Calculated properties

rev-vdW-DF2//r²SCAN+rVV10 predicts that the etch step CH3F(g) → CH3 (on 3 Mo) + F (on 3 Mo) (CH3F breaking its C-F bond) on bare Mo(110) (1.12 nm² cell) (remark: not checked against measurements) has an E(product) − E(separated reactants) of -2.57 eV.
rev-vdW-DF2 predicts that the reaction CH3CHCH* → CH3CCH* + H* on Ir(111) (remark: not checked against measurements) has a reaction energy for separately adsorbed reactants and products of -0.45 eV.
r²SCAN+rVV10 gives the etch step *RuF5 + *F → RuF6(g) (the Ru is an adatom, and takes F from the terrace) on Ru(0001) with its terrace covered by 1.0 F per nm² (1.01 nm² supercell) (remark: not checked against measurements; the open-shell product is less sure) a ΔE_rxn including desorption of the products of 6.49 eV and an energy to desorb the gaseous product from its lowest-energy adsorbed form found of 5.06 eV.
rev-vdW-DF2 gives the reaction Ti(N(CH3)2)2(C2H5)Cl* → Ti(N(CH3)2)2(C2H4)Cl* + H* on Al-terminated γ-TiAl(110) (remark: this method puts whole depositions too far uphill) a reaction energy for separately adsorbed reactants and products of 0.15 eV.
rev-vdW-DF2//r²SCAN+rVV10 predicts that the reaction SiMe(NMe2)3 → SiC7H21N3(H)* (in which the surface's O-H bond parts, with what it took from the surface in brackets; SiMe(NMe2)3 = tris(dimethylamino)(methyl)silane) on amorphous SiO2 with 4.1 OH per nm² (1.45 nm² cell) (remark: not checked against measurements; one patch of a glass that a learned potential made; the reference surface relaxed to a lower form; the slab has a lower form) has an adsorbed-product state energy with respect to the isolated reactants of -1.43 eV.
optB88-vdW//r²SCAN+rVV10 predicts that the reaction N-H* + SiMe3(NMe2) → N-SiMe3* + HNMe2 (SiMe3(NMe2) = (dimethylamino)trimethylsilane) on aminated monoclinic HfO2(001), with 3.8 bridging NH2 and 3.8 bridging OH per nm² (1.06 nm² cell) (remark: not checked against measurements; the slab has a lower form) has an adsorbed-product state energy with respect to the isolated reactants of -0.79 eV, an E(separated products) − E(separated reactants) of -0.32 eV and a desorption energy of the gaseous by-product of 0.47 eV.
r²SCAN+rVV10//rev-vdW-DF2 gives the reaction Ti(Cp)* + H* → Ti* + CpH* on Si-terminated C54-TiSi2(111) (remark: this method puts whole depositions too far uphill) a reaction energy for separately adsorbed reactants and products of 2.15 eV.
RPBE//rev-vdW-DF2 predicts that the elementary step cyclo[C(CH2CH3)(O)CHCCHCH]* + O* -> cyclo[C(CH2CH3)(O)CCCHCH]* + OH* on the Rh(211) surface (remark: not checked against measurements) has a reaction energy for separately adsorbed reactants and products of -0.33 eV.
ωB97M-V//r²SCAN+rVV10 gives the reaction Si-H* + Si2Cl6 → Si-Si(SiCl3)Cl2* + HCl on Si(100)-(2×1):H with one H per dimer atom (surface cell area 1.18 nm²) (remark: not checked against measurements) an adsorbed-product state energy with respect to the isolated reactants of 0.21 eV, an E(separated products) − E(separated reactants) of 0.27 eV and a desorption energy of the gaseous by-product of 0.06 eV.